First-principles data

trigonal AlEuGeH (space group P3m1) | r²SCAN (remark: the magnetic order is undecided) | maximum local magnetic moment: 6.66 μ_B | saturation magnetisation μ_0M_s: 1.13 T | magnitude of the spin polarisation P at the Fermi energy: 11 % | energy of the lowest non-ferromagnetic order relative to the ferromagnetic state: 4 meV per magnetic atom